{"compound": "NbSTe", "space_group": "Cm, no. 8", "method": "r2SCAN+rVV10", "shortest S–X distance (X in the first shell) [Å]": 2.418, "largest S–ligand distance in the first coordination shell [Å]": 2.526}